Calculations on monoclinic In4PdSr [P21/m, #11] with PBEsol (remark: doubtful: it relaxed to a cell whose proportions differ from the given one's by over 8%) yield a density of states N(E) averaged over approximately E_F ± 0.4 eV of 0.386 states/eV per atom.
Calculations on the point defect Sb_Si (6-fold site) in benitoite-type BaSi4O9 (1 in every 8 substituted) with r2SCAN yield a M_tot per cell of 0.999 μ_B and a largest single-site spin moment (m_max) of 0.329 μ_B.
Calculations on a nanosheet of monoclinic Sb2S3 (diantimony trisulfide) [P21/m, #11] (3 ML) with rVV10 yield a cleaving energy of 0.44 J/m2.
With r2SCAN, we obtain for the (100) face of orthorhombic GaCsP [Immm, #71] (film thickness 7.7 Å) an average nearest-neighbor distance of 2.648 Å, an extent of the slab's atomic coordinates along the surface normal of 9.388 Å and a shortest nearest-neighbor distance of 2.096 Å.
Calculations on the neutral point defect N_i in monoclinic Zn8Ca3Sr [Cm, #8] (pure-element reservoirs, 36-atom supercell) with r2SCAN+SOC (remark: doubtful: it includes the strain energy of another functional's geometry) yield an E_f of -0.30 eV.
Calculations on a thin (100)-oriented layer of Ga2CuAsTe2 (around 10 Å in thickness, indices relative to the ordered structure's axes, outermost As exchanged for Bi) with PBEsol yield a density of states N(E) averaged over approximately E_F ± 0.2 eV of 0.132 states/eV per atom.
With PBEsol, we obtain for the (100) face of tetragonal Al4RhIr3 [I4/mmm, #139] (film thickness 6.3 Å) a density of states N(E) averaged over approximately E_F ± 0.2 eV of 0.513 states/eV per atom.
With r2SCAN+D3(BJ), we obtain for a nanosheet of rhombohedral Y2GeCl2 [R-3m, #166] (1 ML) a formation energy per atom of -1.93 eV per atom.
Calculations on rhombohedral Al4InP4As [R3m, #160] with PBEsol yield a volume of 21.9 Å³ per atom.
Calculations on a thin (10-10)-oriented layer of MgSr5 (~12 Å thick ({11-20} of the parent hexagonal lattice), outermost Sr replaced by Cd) with PBEsol yield an electron work function of 2.49 eV.
With HSE06, we obtain for the (010) face of orthorhombic Sc4CP2 [Pbam, #55] (film thickness 15.5 Å) (remark: doubtful: it includes the strain energy of another functional's geometry) a surface energy of 1.67 J/m2.
With LDA+U, we obtain for the point defect Cu_Ge in orthorhombic GeF2 (germanium(II) fluoride) [P212121, #19] (1 in every 8 substituted) a M_tot per cell of 1 μ_B and a largest single-site spin moment (m_max) of 0.728 μ_B.
With r2SCAN+SOC, we obtain for the neutral point defect V_Pt in tetragonal PtRh2LaB [P4/mmm, #123] (pure-element reservoirs, 30-atom supercell) (remark: doubtful: it includes the strain energy of another functional's geometry) an E_f of 1.05 eV.
With HSE06+D3(BJ), we obtain for a sheet of Cu2MoCl6 [R-3] (1 layer) (remark: doubtful) an EA of 6.15 eV.
Calculations on the neutral point defect V_Te (site 1 of 2) in monoclinic Mo2SSeTe2 [Pm, #6] (pure-element reservoirs, 36-atom supercell) with r2SCAN+rVV10 yield an E_f of 2.54 eV.
With LDA, we obtain for the neutral point defect V_S (site 7 of 7) in trigonal Mo2Ta2S7Te [P3m1, #156] (36-atom supercell) a density of states N(E) averaged over approximately E_F ± 0.4 eV of 0.372 states/eV per atom.
With rev-vdW-DF2, we obtain for NiSe5SF2 [P1] a directionally averaged hole effective mass (harmonic mean) of 0.668 m₀ and an energy of mixing ΔE_mix (reference states: NiS6F2 and NiSe6F2, both in space group P-1) of 4.430 meV atom⁻¹.
With LDA, we obtain for the point defect Al_Mg in trigonal Cu2MgCa2 [P-3m1, #164] (1 in every 6 substituted) a density of states N(E) averaged over approximately E_F ± 0.4 eV of 0.673 states/eV per atom.
Calculations on monoclinic Sn4CaO9 [C2, #5] with HSE06 yield a mass density of 5.190 g/cm^3, an average nearest-neighbor distance of 1.990 Å, an a-axis length of 7.741 Å, a length of lattice vector b of 11.50 Å, a c-axis length of 5.345 Å and a conventional-cell β of 117.6 °.
With MGGAC, we obtain for the (001) surface of HfTaGe [P4/nmm] (14.8 Å film) a density of states N(E) averaged over approximately E_F ± 0.2 eV of 0.957 states/eV per atom.
With PBEsol, we obtain for the (11-20) face of trigonal HgCd2SSe2 [P3m1, #156] (film thickness 4.3 Å) a surface energy of 0.26 J/m2.
Calculations on the (010) face of orthorhombic Al3CuCoRh [Amm2, #38] (film thickness 6.2 Å) with r2SCAN yield a density of states N(E) averaged over approximately E_F ± 0.2 eV of 0.382 states/eV per atom.
Calculations on a neutral Co vacancy (site 2 of 3) in CrCo7 [P-6m2] (24-atom cell) with PBEsol+DMFT yield a maximum dynamically screened moment of a d shell in the paramagnetic state of 0.693 μ_B and a highest instantaneous on-site magnetic moment of the d electrons of 2.178 μ_B.
With GAM, we obtain for the point defect Zn_Al in L21 AlNi2V (1 in every 8 substituted) an energy of substitution of 0.93 eV.
Calculations on the (100) face of monoclinic AlGa4N3P2 [C2, #5] (film thickness 15.4 Å) with HISS yield an ionization potential (IP) of 6.09 eV.
Calculations on the (110) face of tetragonal MoP (molybdenum monophosphide) [I41md, #109] (film thickness 6.8 Å) with HSE06 yield a density of states N(E) averaged over approximately E_F ± 0.2 eV of 0.479 states/eV per atom.
Calculations on the (311) face of cubic AlPt3 [Pm-3m, #221] (film thickness 5.8 Å) with HISS yield a density of states N(E) averaged over approximately E_F ± 0.2 eV of 0.444 states/eV per atom.
With HSE06, we obtain for Nb substituting for As in TaAs [I41md] (1 in 18) an energy of substitution of 4.13 eV.
With PBEsol, we obtain for the point defect S_O in cubic CoUBa2O6 [Fm-3m, #225] (1 in every 24 substituted) (remark: doubtful) a density of states N(E) averaged over approximately E_F ± 0.4 eV of 0.572 states/eV per atom and a degree of spin polarisation around E_F of -43.01 %.
Calculations on Ba4In2O [I41/amd] with HSE06 yield a computed band gap E_g of 0.00 eV.
Calculations on the neutral point defect C_i in hexagonal Ni7Co [P-6m2, #187] (Ni-rich case, periodic cell with 24 atoms) with HSE06 (remark: doubtful: it includes the strain energy of another functional's geometry) yield an E_f of -0.42 eV.
With r2SCAN, we obtain for the point defect W_Ag (5-fold site) in tetragonal Ag6GeSO8 [I41/amd, #141] (1 in every 12 substituted) a c-axis length of 18.90 Å, a mean distance between the dopant and its 2 nearest neighbours of 1.874 Å and a relative change in mean atomic volume of 0.628 %.